DFT results

Formula, Functional, Remark, Result
Sb substituting for one Al atom at a depth of 2.8 Å in Al-terminated RuAl(100), rev-vdW-DF2, -, height of the antimony atom over the uppermost atoms of the pristine surface -2.79 Å; deviation of the antimony atom from the regular lattice position 0.02 Å; Sb–Ru NN distance 2.61 Å; Sb–Al NN distance 2.94 Å; net charge on antimony (Bader partitioning) 0.46 e; largest shift in a host atom's position 0.15 Å
Sb in place of one Ir atom 3.8 Å below the Ir(100) surface, rev-vdW-DF2, "the real surface reconstructs, unlike this one", height of the antimony atom over the uppermost atoms of the pristine surface -3.75 Å; deviation of the antimony atom from the regular lattice position 0.02 Å; Sb–Ir NN distance 2.77 Å; net charge on antimony (Bader partitioning) 0.91 e; largest shift in a host atom's position 0.08 Å
NiAl(110) slab with one Sb atom substituted at the Ni site 2.1 Å below its Al/Ni-terminated surface, rev-vdW-DF2, "metastable, as a structure with a displaced host atom lies over 1 eV lower", height of the antimony atom over the uppermost atoms of the pristine surface -1.74 Å; deviation of the antimony atom from the regular lattice position 0.40 Å; Sb–Ni NN distance 2.59 Å; Sb–Al NN distance 2.67 Å; net charge on antimony (Bader partitioning) -0.97 e; largest shift in a host atom's position 0.61 Å
single Sb dopant replacing a host atom 4.7 Å under the Al(111) surface, rev-vdW-DF2, -, height of the antimony atom over the uppermost atoms of the pristine surface -4.60 Å; deviation of the antimony atom from the regular lattice position 0.10 Å; Sb–Al NN distance 2.92 Å; net charge on antimony (Bader partitioning) -1.18 e; largest shift in a host atom's position 0.16 Å
CoSi(100) slab with one Sb atom substituted at the Si site 4.4 Å below its Co/Si-terminated surface, rev-vdW-DF2, -, height of the antimony atom over the uppermost atoms of the pristine surface -4.34 Å; deviation of the antimony atom from the regular lattice position 0.05 Å; Sb–Co NN distance 2.43 Å; Sb–Si NN distance 2.81 Å; net charge on antimony (Bader partitioning) 0.40 e; largest shift in a host atom's position 0.16 Å